Calculated properties

cubic Al3Sc in Pm-3m, substitutional chlorine on the scandium site by r²SCAN (remark: not checked against measurements) → defect formation energy relative to the lowest-energy Cl site at the Al-rich limit where a native defect becomes spontaneous 0.00 eV, defect formation energy relative to the lowest-energy Cl site at the Sc-rich limit where a native defect becomes spontaneous 2.69 eV, formation energy above that of the most favorable Cl site, for chemical potentials at the middle of their allowed range 0.96 eV
Hf2Si in I4/mcm, off-center Cl on Hf's site by r²SCAN (remark: not checked against measurements) → defect formation energy relative to the lowest-energy Cl site at the Hf-rich limit where a native defect becomes spontaneous 5.62 eV, defect formation energy relative to the lowest-energy Cl site at the Si-rich limit where a native defect becomes spontaneous 0.00 eV, formation energy above that of the most favorable Cl site, for chemical potentials at the middle of their allowed range 2.30 eV
cubic Al2Ca in Fd-3m, chlorine interstitial by r²SCAN (remark: not checked against measurements) → defect formation energy relative to the lowest-energy Cl site at the Al-rich limit where a native defect becomes spontaneous 1.34 eV, defect formation energy relative to the lowest-energy Cl site at the Ca-rich limit where a native defect becomes spontaneous 1.75 eV, formation energy above that of the most favorable Cl site, for chemical potentials at the middle of their allowed range 1.18 eV
AuAl in P21/m, Cl on Al's site, the 2e Al site whose nearest neighbor is Au at 2.61 Å, cell with β = 92° by r²SCAN (remark: not checked against measurements) → defect formation energy relative to the lowest-energy Cl site at the Au-rich limit where a native defect becomes spontaneous 0.09 eV, defect formation energy relative to the lowest-energy Cl site at the Al-rich limit where a native defect becomes spontaneous 2.02 eV, formation energy above that of the most favorable Cl site, for chemical potentials at the middle of their allowed range 1.05 eV
orthorhombic PtSi in Pnma, off-center Cl on the Pt site by GGA-PBEsol (remark: not checked against measurements; the crystal distorts easily, so it may depend on the cell; may depend on the cell's size) → defect formation energy relative to the lowest-energy Cl site at the Pt-rich limit where a native defect becomes spontaneous 1.41 eV, defect formation energy relative to the lowest-energy Cl site at the Si-rich limit where a native defect becomes spontaneous 0.00 eV, formation energy above that of the most favorable Cl site, for chemical potentials at the middle of their allowed range 0.45 eV
orthorhombic Ni2Si in Pnma, chlorine interstitial by r²SCAN (remark: not checked against measurements) → defect formation energy relative to the lowest-energy Cl site at the Ni-rich limit where a native defect becomes spontaneous 3.78 eV, defect formation energy relative to the lowest-energy Cl site at the Si-rich limit where a native defect becomes spontaneous 2.11 eV, formation energy above that of the most favorable Cl site, for chemical potentials at the middle of their allowed range 2.66 eV
PdSi in Pnma, interstitial Cl by GGA-PBEsol (remark: not checked against measurements; a host atom left its site as it relaxed) → defect formation energy relative to the lowest-energy Cl site at the Pd-rich limit where a native defect becomes spontaneous 2.91 eV, defect formation energy relative to the lowest-energy Cl site at the Si-rich limit where a native defect becomes spontaneous 1.88 eV, formation energy above that of the most favorable Cl site, for chemical potentials at the middle of their allowed range 2.11 eV
TiSi2 in Cmcm, Cl on Si's site, the 4c Si site whose nearest neighbor is Si at 2.51 Å by GGA-PBEsol (remark: not checked against measurements) → defect formation energy relative to the lowest-energy Cl site at the Ti-rich limit where a native defect becomes spontaneous 0.04 eV, defect formation energy relative to the lowest-energy Cl site at the Si-rich limit where a native defect becomes spontaneous 0.14 eV, formation energy above that of the most favorable Cl site, for chemical potentials at the middle of their allowed range 0.04 eV
orthorhombic Cu3Al in Pmmn, substitutional chlorine on the copper site, Cu(2b) site, setting with a < b by RPBE (remark: not checked against measurements) → defect formation energy relative to the lowest-energy Cl site at the Cu-rich limit where a native defect becomes spontaneous 0.42 eV, defect formation energy relative to the lowest-energy Cl site at the Al-rich limit where a native defect becomes spontaneous 0.00 eV, formation energy above that of the most favorable Cl site, for chemical potentials at the middle of their allowed range 0.10 eV
tetragonal LaSi2 in I41/amd, off-center Cl on the Si site by GGA-PBEsol (remark: not checked against measurements) → defect formation energy relative to the lowest-energy Cl site at the La-rich limit where a native defect becomes spontaneous 0.00 eV, defect formation energy relative to the lowest-energy Cl site at the Si-rich limit where a native defect becomes spontaneous 1.53 eV, formation energy above that of the most favorable Cl site, for chemical potentials at the middle of their allowed range 0.00 eV
cubic Al3Zr in Pm-3m, substitutional chlorine on the zirconium site by GGA-PBEsol (remark: not checked against measurements) → defect formation energy relative to the lowest-energy Cl site at the Al-rich limit where a native defect becomes spontaneous 0.00 eV, defect formation energy relative to the lowest-energy Cl site at the Zr-rich limit where a native defect becomes spontaneous 0.21 eV, formation energy above that of the most favorable Cl site, for chemical potentials at the middle of their allowed range 0.00 eV
orthorhombic HfSi in Pnma, chlorine interstitial by RPBE (remark: not checked against measurements) → defect formation energy relative to the lowest-energy Cl site at the Hf-rich limit where a native defect becomes spontaneous 4.75 eV, defect formation energy relative to the lowest-energy Cl site at the Si-rich limit where a native defect becomes spontaneous 2.82 eV, formation energy above that of the most favorable Cl site, for chemical potentials at the middle of their allowed range 3.05 eV
monoclinic Al8Mo3 in C2/m, substitutional chlorine on the aluminum site, the 4i Al site whose nearest neighbor is Al at 2.68 Å, cell with β = 101° by GGA-PBEsol (remark: not checked against measurements; may not be converged with the cell's size) → defect formation energy relative to the lowest-energy Cl site at the Al-rich limit where a native defect becomes spontaneous 2.43 eV, defect formation energy relative to the lowest-energy Cl site at the Mo-rich limit where a native defect becomes spontaneous 0.12 eV, formation energy above that of the most favorable Cl site, for chemical potentials at the middle of their allowed range 0.75 eV
cubic W in Im-3m, chlorine interstitial by GGA-PBEsol (remark: not checked against measurements; may not be converged with the cell's size) → formation energy above that of the most favorable Cl site 3.82 eV
tetragonal WSi2 in I4/mmm, substitutional chlorine on the silicon site by GGA-PBEsol (remark: not checked against measurements) → defect formation energy relative to the lowest-energy Cl site at the W-rich limit where a native defect becomes spontaneous 0.00 eV, defect formation energy relative to the lowest-energy Cl site at the Si-rich limit where a native defect becomes spontaneous 2.23 eV, formation energy above that of the most favorable Cl site, for chemical potentials at the middle of their allowed range 0.00 eV
RhAl in Pm-3m, Cl on Al's site by RPBE (remark: not checked against measurements) → defect formation energy relative to the lowest-energy Cl site at the Rh-rich limit where a native defect becomes spontaneous 0.00 eV, defect formation energy relative to the lowest-energy Cl site at the Al-rich limit where a native defect becomes spontaneous 1.49 eV, formation energy above that of the most favorable Cl site, for chemical potentials at the middle of their allowed range 0.00 eV